First-principles data

Task: estimate the r2SCAN meta-GGA result for P-4m2 InAlP2 doped with 6.8×10^20 cm^-3 Se on P sites (3.12% substitution) (long-range-ordered alloy, regularly spaced neutral dopants, constrained to the pristine r2SCAN cell, no SO coupling) (remark: the same calculation in HSE06 missed its lab check).
Answer: optical effective mass (undoped host with as many electrons in rigid bands) 0.429 m_e and unscreened plasma energy (undoped host with as many electrons in rigid bands) 1.48 eV

Q: What does r2SCAN on PBEsol geometries give for randomly distributed Si vacancies in cobalt silicide (Co2Si) (space group Pnma, No. 62) (defect concentration 19% on the Si sublattice, 6.2 per 100 sites overall, FM starting configuration) (remark: any ferromagnetism of this host is weak, and may not be real; not fully relaxed; this functional tends to overestimate metals' moments)?
A: The density of states at the Fermi level is 0.68 states/(eV atom).